DFT results

CsRbH2 (R-3m) (start: HSE06) was studied in derived from G0W0@HSE06, where its widening of HSE06's gap by G0W0 equals 1.80 eV.
Rb2AgAsS4 (P-1, triclinic) was studied in derived from G0W0@HSE06, where its widening of HSE06's gap by G0W0 equals 0.89 eV.
NH4SnN2I3 (R3m, rhombohedral) (start: HSE06) was studied in derived from G0W0@HSE06, where its widening of HSE06's gap by G0W0 equals 1.09 eV.
Within derived from G0W0@HSE06, KN2(NH2) (Cmme) (start: HSE06) is found to have a widening of HSE06's gap by G0W0 of 2.98 eV.
Rb2Ba2O3 (C2/m, monoclinic) was studied in derived from G0W0@HSE06, where its widening of HSE06's gap by G0W0 equals 0.85 eV.
Within derived from G0W0@HSE06, Ba7O2(O2)5 (Cmcm, orthorhombic) is found to have a widening of HSE06's gap by G0W0 of 1.19 eV.
KTlH4 (I41/a) (start: HSE06) was studied in derived from G0W0@HSE06, where its widening of HSE06's gap by G0W0 equals 1.57 eV.
BaMgAsF (P4/nmm, tetragonal) (start: HSE06) was studied in derived from G0W0@HSE06, where its widening of HSE06's gap by G0W0 equals 0.82 eV.
TlTeO3F3 (R3, rhombohedral) (start: HSE06) was studied in derived from G0W0@HSE06, where its widening of HSE06's gap by G0W0 equals 1.03 eV.
Within derived from G0W0@HSE06, BaPtF6 (R-3, rhombohedral) is found to have a widening of HSE06's gap by G0W0 of 2.51 eV.
Cd(OH)2 (P-3m1, trigonal) (start: HSE06) was studied in derived from G0W0@HSE06, where its widening of HSE06's gap by G0W0 equals 1.29 eV.
Within derived from G0W0@HSE06, SrOsF8 (P-42m, tetragonal) (start: HSE06) is found to have a widening of HSE06's gap by G0W0 of 1.94 eV.